The initial uptake of tetrakis(dimethylamido)hafnium after the inhibitor aniline (100 Pa; a full layer wherever it stays) on bare W(110) versus amorphous Si2N2O with 1.7 NH2, 3.4 OH and 3.4 NH per nm² (P_prec = 10 Pa) was studied in transition-state theory on rev-vdW-DF2//r²SCAN+rVV10 (no better than guessing on published processes) (remark: this method missed its lab check on sticking probabilities; first steps on ideal surfaces, not a film's selectivity; one patch of a glass that a learned potential made; the slab has a lower form; this approach missed its lab check on selectivity; uptake on W(110) is rough), where its log10 of the uptake rate on W(110) over that on Si2N2O (150 °C) equals -3.8, its log10 of the uptake rate on W(110) over that on Si2N2O (250 °C) equals -2.6 and its log10 of the uptake rate on W(110) over that on Si2N2O (350 °C) equals -1.8.